When Al(N(CH3)2)F adsorbed on Al-terminated γ-TiAl(110) is calculated with rev-vdW-DF2 (remark: this method missed its lab check), the formation energy (reference states: Al(s), CH4(g), NH3(g), HF(g), H2(g)) is -1.54 eV.
When CHCCHCCH adsorbed on Al/Co-terminated CoAl(110) is calculated with optB88-vdW//rev-vdW-DF2 (remark: the same calculation in rev-vdW-DF2 missed its lab check), the E_f (vs. CH4(g), H2(g)) is 5.45 eV.
We ran rev-vdW-DF2 on Si-terminated IrSi(011) slab (axes b < a < c) carrying adsorbed CH3NC(CH2)NCH3 (remark: this method missed its lab check) and found that its reaction energy to form it from the gases CH4, NH3 and H2 is 3.44 eV.
We ran HSE06 on As-on-In defect near the interface of Al2O3 on an In-terminated InAs(001) substrate (6.8 Å into the InAs from interface 1, the upper cation-terminated (001) face of InAs against Al2O3, at a site bonded to 4 As, Fermi level at the VBM of InAs, against grey As and tetragonal In) (remark: one site in one model; a hybrid's energy for a metal is a doubtful reference; not checked against measurements) and found that its defect formation energy E_f for q = +2 is 1.03 eV, its defect formation energy E_f for q = +1 is 1.50 eV and its defect formation energy E_f for q = 0 is 2.03 eV.
We ran r2SCAN+rVV10//rev-vdW-DF2 on CH3N(CH)CH2CH2N(CH3)CH3 adsorbed on Al/Ni-terminated NiAl(110) (remark: the same calculation in rev-vdW-DF2 missed its lab check) and found that its reaction energy to form it from the gases CH4, NH3 and H2 is 6.16 eV.
We ran r2SCAN+rVV10//rev-vdW-DF2 on the Si-precovered Ru(0001) slab (15.7 Si atoms/nm²) with adsorbed Ru(acac)2 (1.59 nm² cell, acac: acetylacetonate) (remark: the same calculation in rev-vdW-DF2 missed its lab check on clean surfaces; the search may have missed a lower arrangement of the layer) and found that its formation energy referenced to solid Ru and gas-phase CH4, H2O and H2 is 9.11 eV.
When substitutional F at the O site in a-InGaZnO with In:Ga:Zn = 4:2:3 (EF = E_CBM, chemical potentials from ½F2 and ½O2, O site with bonds of 1.88 Å to Ga, 2.05 and 2.06 Å to Zn and 2.41 Å to In before substitution) is calculated with HSE06 (relaxed in HSE06) (remark: a learned potential made the glass; not checked against measurements; one site in one model), the E^f (q = +1) is -0.37 eV and the E^f (q = -1) is 0.75 eV.
We ran optB88-vdW//rev-vdW-DF2 on Ni(CO) adsorbed on the Ni/Si-terminated NiSi(111) surface (remark: the same calculation in rev-vdW-DF2 missed its lab check) and found that its formation energy referenced to solid Ni and gas-phase CH4, H2O and H2 is 0.34 eV.
When adsorbed CHCHCHC on Rh(111) with preadsorbed O at 6.0 atoms/nm² (surface cell area 1.01 nm²) is calculated with r2SCAN+rVV10//rev-vdW-DF2 (remark: the same calculation in rev-vdW-DF2 missed its lab check on clean surfaces; the slab's lower magnetic state isn't used), the E_f (vs. CH4(g), H2(g)) is 5.11 eV and the adsorption energy relative to that on the clean surface (positive = destabilized) is 1.10 eV.
When a peroxide-type STH defect (q = +2) in a-InGaZnO4 (low density, 4.75 g cm⁻³) (on atoms within a few Å of an O site at the top of the valence band, originally bonded to Zn at 2.00 Å, Zn at 2.07 Å, Zn at 2.18 Å, In at 2.20 Å, Fermi level at the conduction band minimum, against the perfect film) is calculated with HISS (remark: a learned potential made the glass; not checked against measurements, and a related check on crystals missed; one site in one model), the E^f (q = +2) is 4.95 eV.
We ran r2SCAN+rVV10//rev-vdW-DF2 on CH2CHCHC on the Si-terminated (021) facet of TiSi2 in the C49 structure (axis convention a < c < b) (remark: the same calculation in rev-vdW-DF2 missed its lab check) and found that its E_f (vs. CH4(g), H2(g)) is 4.29 eV.
We ran DD-PBE0 on one extra H2O molecule (intact or dissociated into two OH groups) in amorphous In-Ga-Zn-O (In:Ga:Zn = 1:3:2) (at a site beside a void where it rests at charge 0 as two hydroxyls, with O bonded to Zn at 2.03 Å, Zn at 2.07 Å, In at 2.17 Å, and O bonded to Zn at 1.98 Å, Ga at 2.03 Å, Fermi level at the conduction band minimum, against water vapour) (remark: a learned potential made the glass; not checked against measurements, and a related check on crystals missed; without dispersion; one site in one model; includes a lasting rearrangement of the glass) and found that its E^f (q = 0) is -0.84 eV.
We ran r2SCAN on H_i point defect near the interface of a-HfO2 on a-InGaZnO4 (1.7 Å into the amorphous HfO2 from interface 1, bonded to 1 O at charge +1, bonded to 1 O at charge -1, Fermi level at the VBM of amorphous InGaZnO4, against H2 molecules) (remark: one site in one model; not checked against measurements) and found that its defect formation energy E_f for q = +1 is -3.12 eV.
When O_i defect in amorphous In-Ga-Zn oxide, cation ratio In:Ga:Zn = 5:1:6 (EF = E_CBM, μ_O = ½E(O2), peroxide site, bond lengths at q = 0: O(1)–Ga 1.88 Å, O(1)–Zn 1.98 Å, O(2)–Zn 1.98 and 2.01 Å) is calculated with r2SCAN (remark: a learned potential made the glass; not checked against measurements, and a related check on crystals missed; a single hole may be bound too weakly; one site in one model; includes a lasting rearrangement of the glass), the E^f (q = -1) is 0.11 eV.
When surface-bound CNH on aluminum-terminated Al3Ta(110) is calculated with optB88-vdW//rev-vdW-DF2 (remark: the same calculation in rev-vdW-DF2 missed its lab check), the reaction energy to form it from the gases CH4, NH3 and H2 is 2.24 eV.
When interstitial Cl in amorphous In-Zn oxide (In:Zn = 1:5) (mean over sites, Fermi level at the conduction band minimum, against ½Cl2) is calculated with HISS (remark: a learned potential made the glass; not checked against measurements), the E^f (q = -1) is -1.43 eV.
We ran r2SCAN on an O vacancy occupied by a single H atom in amorphous In-Ga-Zn-O (In:Ga:Zn = 3:1:2) (averaged over sites, Fermi level at EC, chemical potentials from ½O2 and ½H2) (remark: a learned potential made the glass; not checked against measurements) and found that its E^f (q = +1) is 2.75 eV.
When surface-bound SiClI on silicon-terminated NiSi2(111) is calculated with RPBE//rev-vdW-DF2 (remark: the same calculation in rev-vdW-DF2 missed its lab check; some starts fell apart, so it may be short-lived), the E_f (vs. HCl(g), SiH4(g), HI(g), H2(g)) is -1.29 eV.
We ran HISS on oxygen vacancy (V_O) close to the interface between amorphous Al2O3 and amorphous InGa3Zn2O8 (distance to interface 2 = 1.6 Å, in a-InGa3Zn2O8, neighbors 1 × Ga, 2 × Zn, EF − E_VBM(a-InGa3Zn2O8) = 0, μ from the O2 molecule) (remark: one site in one model; includes a wider rearrangement of the stack; a lower structure may be missing; not checked against measurements) and found that its defect formation energy E_f for q = +2 is -4.73 eV.
We ran HISS on interstitial carbon near the 4H-SiC(1-100)/SiO2 interface (1.1 Å into the amorphous SiO2 from interface 1, bonded to 1 C + 1 O at charge +2, bonded to 1 O + 2 Si at charge -2, Fermi level at the VBM of 4H-SiC, against graphite) (remark: one site in one model; not checked against measurements) and found that its defect formation energy E_f for q = +1 is 2.20 eV and its defect formation energy E_f for q = 0 is 4.09 eV.
When Cl interstitial in amorphous In-Ga-O (In:Ga = 2:1) (at a site where it rests at charge -1 as a chloride ion, with Cl bonded to Ga at 2.51 Å, Fermi level at the conduction band minimum, against ½Cl2) is calculated with DD-PBE0 (remark: a learned potential made the glass; not checked against measurements; one site in one model), the E^f (q = -1) is -0.44 eV.
We ran rev-vdW-DF2 on adsorbed cyclo-C(C)CHCHCHCH on the (211) surface of iridium (remark: this method missed its lab check) and found that its E_f (vs. CH4(g), H2(g)) is 4.96 eV.
When adsorbed cyclo-CCCCCH(O)CH on the (110) surface of molybdenum is calculated with optB88-vdW//rev-vdW-DF2 (remark: the same calculation in rev-vdW-DF2 missed its lab check), the reaction energy to form it from the gases H2O, CH4 and H2 is 6.43 eV.
When O-vacancy defect in a-In-Ga-Zn-O of metal composition In:Ga:Zn = 2:3:1 (atomic) (site-averaged, EF at the CBM, relative to ½O2) is calculated with r2SCAN (remark: a learned potential made the glass; not checked against measurements; some of its traps are shallow in r2SCAN, and may ionise in a larger cell), the E^f (q = 0) is 3.66 eV.